DFT results

a-InGaO (In:Ga = 3:1), O atom (bonded to 2 In and 1 Ga; 2.86 Å from the defect) at an O vacancy (charge +2; the missing O was bonded to 1 In and 2 Ga; nearest metals Ga at 2.1 Å, In at 2.3 Å, Ga at 2.8 Å, In at 3.4 Å and Ga at 3.4 Å) by r2SCAN (remark: such values missed their lab check; a learned potential made the glass; includes a lasting rearrangement of the glass) → quadrupole coupling C_Q of ¹⁷O 6.22 MHz, field-gradient asymmetry η 0.25